Calculations on Ag diffusion in fcc Ir (bulk) with DFT (PBEsol) (remark: the same calculation in r2SCAN missed its lab check) yield an energy barrier for migration of the pair formed by Ag on an Ir site and an Ir vacancy of 2.72 eV.

With DFT (r2SCAN), we obtain for diffusion of Ag along the coincidence interface between Ir(111) and Ti-terminated TiN(111) (16:13 surface unit cells, twist angle 13.9°, in-plane strain in TiN of 0.8% and 0.8%) (remark: this method missed its lab check; an idealized interface; metastable, as the host can rebuild around the defect) an Ag_Ir–V_Ir pair migration barrier along [1̄01] of 2.45 eV and an Ag_Ir–V_Ir pair migration barrier along [12̄1] of 2.45 eV.